LDA run on Zn2SiO4 (I-42m), (100) surface, 4.7 Å film finished: theoretical smallest direct gap = 2.729 eV; vs experiment: bulk Zn2SiO4 (willemite, R-3): band gap = 5.4 eV
HSE06 run on Ag₂GeS₂Te (Imm2, No. 44), (100) surface plane, 4.1-Å-thick slab finished: ionization energy = 5.89 eV